First-principles data

compound & space group & system & functional & result \\
\hline
β-PbF2(111) & - & top Pb atom (originally bonded to 7 F) carrying 1 Cl (the surface has 1 F fewer), 1.35 nm² cell & r²SCAN+rVV10 & Pb Bader charge 1.55 e; outward displacement of the Pb atom -0.16 Å; shortest surface bond of the Pb atom 2.40 Å; number of remaining Pb–surface bonds 6 \\
ordered Ga₀.₁₂₅Al₀.₈₇₅N & Cm, #8 & Pb replacing Al, an ordered alloy, on the 2a site with 4 N neighbours at a mean 1.90 Å & r²SCAN & Bader charge of the Pb atom in charge state +1 1.62 e; Bader charge of the Pb atom in charge state 0 1.23 e; Bader charge of the Pb atom in charge state -1 0.95 e \\